crystal & space group & system & method & remark & result \\
\hline
the aqueous cleavage of the Si-Ge bond of Si(OH)3-GeH3 (a cluster model of SiGe) by F⁻ with NH4⁺ & - & 3 further explicit waters, etchant at 1 mol/L, its parts already together, associative path & PBE0-D3(BJ)/SMD//B3LYP-D4 & this method missed its lab check & relative Gibbs energy of the pre-reactive complex (25 °C, separated reactants as zero) 11.2 kJ mol⁻¹; ΔG‡(TS1) vs. separated reactants (Si–F formation, 25 °C) 36.0 kJ mol⁻¹; Gibbs free energy at 25 °C of adduct intermediate Int1 referenced to the infinitely separated reactants 27.5 kJ mol⁻¹; Gibbs free energy change ΔG on going from the separated reactants to the second TS (Si–Ge scission) at 25 °C 38.2 kJ mol⁻¹; G_rel of intermediate 2 after bond scission and attachment of a new group to the center (25 °C, reference: separated reactants) 9.0 kJ mol⁻¹; Gibbs free energy of TS3 (H transfer) relative to the separated reactants at 25 °C 16.1 kJ mol⁻¹ \\
(2×1)-reconstructed Si(100) surface with each dimer atom capped by one F & - & surface F atom (bonded to Si of the adsorbate; 0.1 Å below the adsorbate-free surface's top heavy atom) beside reacted trisilylamine (split into FH8NSi3 (with F from the slab, with no bond to the surface) and H (on Si)), coverage 0.85 per nm² & r2SCAN on r2SCAN+rVV10 geometries & other products may be lower & atoms-in-molecules (AIM) charge on F in the ground state -0.87 e; final-state Bader charge of F, including the core-hole charge -0.05 e \\
amorphous In-Zn oxide (In:Zn = 1:2) & - & Zn atom (bonded to 4 O at 1.90 to 2.06 Å) (the lower in coupling of 2 such), defect-free, quenched sample 5 & HSE06 on r2SCAN geometries & such values missed their lab check; a learned potential made the glass & C_Q (e²qQ/h) of ⁶⁷Zn 18.7 MHz \\
F on O's site in amorphous InGaZnO4 of low density (4.75 g/cm³) & - & at an O site originally bonded to Ga at 1.88 Å, Zn at 2.01 Å, In at 2.26 Å, In at 2.45 Å, Fermi level at the conduction band minimum, against ½F2 and ½O2 & HISS & a learned potential made the glass; not checked against measurements; one site in one model; includes a lasting rearrangement of the glass & defect formation energy, q = +1 -0.67 eV \\
RuSi & Pm-3m & I in an interstitial position (I_{i}), most stable site, I takes a site of Si and pushes that atom out, I next to 8 Ru and 7 Si, host Si displaced off the lattice sites, I taken from I2 gas & r2SCAN+rVV10 on rescaled r2SCAN geometries & not checked against measurements; the small cell strains the interstitial, raising its energy & solution energy E_sol excluding zero-point energy 12.38 eV; ZPE-corrected solution energy (ZPE from r2SCAN) 12.40 eV \\
β-Si3N4 & P63/m & O on N's site next to interstitial O, on the N site with 3 Si neighbours at a mean 1.73 Å, net spin 1 μB at charge 0 and 0 μB at charge -1 & HISS & from an extrapolated curve; such barriers missed their lab check, and real ones can be far lower & Marcus barrier height for electron trapping at the defect with charge 0 1.66 eV; classical h⁺ capture barrier (CCD curve crossing, q_initial = -1) 0.00 eV; Marcus barrier height for hole trapping at the defect with charge -1 0.00 eV \\
zincblende Si0.5Ge0.5 & - & Mn at the Si position (Mn_{Si}), an ordered alloy, charge -1, spin 2, about Cs symmetry, nucleus: Ge with 3 Si at 2.37 to 2.38 Å and 1 Mn at 2.46 Å, 2.46 Å from the atom with the most spin & DD-PBE0 on HSE06 geometries & may be spin-contaminated; the isotropic part lacks core polarization & isotropic component of the germanium-73 hyperfine tensor 3.89 MHz; ⁷³Ge axial hyperfine parameter b (defined by A∥ = a + 2b) 0.01 MHz \\
amorphous indium-gallium oxide (1:1 In:Ga) & - & O atom (bonded to 2 In and 2 Ga at 1.95 to 2.28 Å), defect-free, quenched sample 5 & DFT (r2SCAN) & such values missed their lab check; a learned potential made the glass & ¹⁷O quadrupolar coupling constant C_Q 1.91 MHz; quadrupole asymmetry parameter η 0.56 \\
2H-MoTe2 (P63/mmc) containing 1.6×10²¹ cm⁻³ substitutional O_Te defects (6.25% of Te sites) & - & bulk layered crystal, periodic array of neutral dopants, at the undoped r2SCAN+rVV10 lattice, no spin-orbit coupling & LAK on r2SCAN+rVV10 geometries & the same calculation in HSE06 missed its lab check; other states lie between the host-like edges & computed bandgap shift upon doping, measured between the host-like band edges -0.207 eV \\
SiC & F-43m & in tension along [210], other stresses relaxed & DFT (r2SCAN) & - & length of the most stretched Si–C bond at 12.5% tensile strain 1.997 Å; length of the most stretched Si–C bond at 15% tensile strain 2.025 Å; length of the most stretched Si–C bond at 17.5% tensile strain 2.055 Å; length of the most stretched Si–C bond at 20% tensile strain 2.086 Å; length of the most stretched Si–C bond at 22.5% tensile strain 2.117 Å; length of the most stretched Si–C bond at 25% tensile strain 2.148 Å \\
AlSc & Pm-3m & unsupported (111) film with a thickness of 0.68 nm, made, 7 atomic layers, both faces Al-terminated, 300 K, current along [1-21] & RPBE on rescaled r2SCAN geometries & not checked against measurements & ballistic-limit G/W (chemical potential shift Δμ = -0.2 eV) 4.22 G₀/nm; ballistic-limit G/W (chemical potential shift Δμ = -0.1 eV) 2.63 G₀/nm; ballistic-limit G/W (chemical potential shift Δμ = +0.1 eV) 3.25 G₀/nm; ballistic-limit G/W (chemical potential shift Δμ = +0.2 eV) 2.48 G₀/nm \\
intermediate minimum on the potential energy surface for the gas-phase ligand exchange WHCl4 + BH3 → WH2Cl3 + BH2Cl & - & doublet, with both the old and the new bonds, off the path & r2SCAN-D4//ωB97X-D3(BJ) (ωB97X-V for some structures) & not checked against measurements; strong spin-orbit coupling is left out & ΔH_298 with respect to the isolated reactants -92.1 kJ mol⁻¹ \\
Pd2Al3 & P-3m1 & free-standing 0.63 nm thick (11-20) film, 3 atomic layers, 300 K, current along [1-100] & DFT (r2SCAN) & not checked against measurements & ballistic conductance per unit width 5.60 G₀/nm; specific ballistic conductance Gb/A 0.686 ×10¹⁵ S/m²; ballistic conductance per unit area relative to bulk 1.25; conductivity ratio σ/σ_bulk assuming equal, constant relaxation times 0.835 \\
tetragonal SrTiO3 & I4/mcm & F on O's site next to Mg on Ti's site, charge -1, on the O site with 2 Ti at 1.96 Å and 4 Sr at 2.76 Å, atom: F with 1 Mg at 2.00 Å, 1 Ti at 2.12 Å and 4 Sr at 2.60 to 2.95 Å, part of the defect & HSE06 ΔSCF on r2SCAN geometries & such values missed their lab check, which had only other elements & ΔEB(F 1s) relative to F_O (q = +1) -0.13 eV \\
interstitial Pb atom in amorphous hydrogenated silicon nitride, a-SiN:H, containing 20 at.% H & - & charge 0, mean over cells' lowest sites & DFT (r2SCAN) & the glass is a bond-switching model; the guest binds to a flaw of the glass in some cells & net atomic charge of Pb from Bader analysis 1.19 e; spin moment of the whole cell (N↑ − N↓) 0.0 μ_B \\
interstitial H in amorphous In-Hf-Zn oxide (In:Hf:Zn = 3:1:2) & - & mean over sites & HISS & a learned potential made the glass; leaves out levels buried in the valence band, so may be too shallow & Kohn-Sham eigenvalue of the occupied H state minus E_CBM (q = -1) -3.13 eV \\